DFT results

tetragonal scandium zirconium tantalum oxide (ScZr2TaO) (P4/mmm) | DFT (r2SCAN) | field gradient Vzz (Sc): -1.33 ×10²¹ V/m² | field gradient's asymmetry (Sc): 0.00 | quadrupole coupling size (Sc): 7.05 MHz | highest NQR line (Sc): 1.51 MHz | field gradient Vzz (Zr): -2.72 ×10²¹ V/m² | field gradient's asymmetry (Zr): 0.26